Computed values

crystal & space group & system & theory & remark & result \\
\hline
PdCN$_{2}$ & P6$_{3}$/mmc, no. 194 & - & DFT (PBEsol) & doubtful: a missing or small moment may come from starting with too little spin, or none & density of electronic states g(E) within roughly 0.4 eV on either side of the Fermi level 0.328 states/eV per atom \\
Pb$_{3}$YTe$_{4}$ & Cmmm, no. 65 & - & PET-OMAD-S (machine-learned potential) & doubtful: it relaxed to a cell whose proportions differ from the given one's by over 8% & G$_{VRH}$ 14.71 GPa; polycrystalline Young's modulus (Hill) 39.20 GPa; ν$_{VRH}$ 0.333; longitudinal wave velocity of the polycrystalline aggregate 2.746 km s⁻¹; polycrystalline transverse sound velocity 1.374 km s⁻¹; Debye temperature from elastic constants 143.8 K \\
TaNbRuCo3 & R3m & +0.8% biaxial strain in the (11-20) plane & r2SCAN meta-GGA & - & density of electronic states g(E) within roughly 0.2 eV on either side of the Fermi level 0.933 states/eV per atom; spin polarization ratio near the Fermi energy -1.52 %; maximum site-projected spin moment 1.534 μB \\
NbCo$_{5}$ & Cmmm, no. 65 & alternating spin-up and spin-down (100) planes & r2SCAN meta-GGA & - & magnetic moment 0.00 μ_B/atom \\